[GW (G0W0@PBE)] BaSr2S3 [P-3m1]: calculated band gap = 3.67 eV
[PBEsol0] rhombohedral barium titanium oxide [R3m], +4.5% shear strain between [0001] and [11-20]: calculated band gap = 4.41 eV; vs observed: unstrained BaTiO3 (tetragonal, P4mm): band gap = 3.26 eV (298 K)
[PBE] MoRu [P-6m2], +1.2% biaxial strain in the (0001) plane: calculated band gap = 0.00 eV; vs observed: unstrained Mo0.5Ru0.5 (alloy): band gap = 0 eV (a metal, no gap)
[PBE] yttrium monoaluminate [I4/mcm]: calculated band gap = 3.71 eV
[HSE06@PBE] ordered W0.5Mo0.5S2, free-standing 2D crystal: calculated band gap = 2.29 eV
[r2SCAN] Ir3Co7 [P3m1], at 5 GPa: calculated band gap = 0.00 eV
[r2SCAN+rVV10] Pb6S3SeTe2 [C2/m]: calculated band gap = 0.80 eV
[PBE] LaBiAl2O6 [I-42m], +1.2% biaxial strain in the (001) plane: calculated band gap = 2.48 eV